Within r²SCAN, a single He atom inserted into amorphous Ta36Si14N50 (mean value for the set of cells) (remark: not checked against measurements; a cell of the glass isn't fully settled; the glass itself settled at a site, which makes this unsure; a most stable site has a host atom moved to another place, and a lower one may have been missed; a learned potential made the glass) is found to have a zero-point correction to the solution energy at the most stable site (from He gas) of 0.07 eV.
Within r²SCAN, an extra O atom in amorphous TaB2 (mean over cells) (remark: not checked against measurements; a most stable site has a host atom moved to another place, and a lower one may have been missed; a learned potential made the glass) is found to have a zero-point correction to the solution energy at the most stable site (from triplet O2 gas) of 0.05 eV.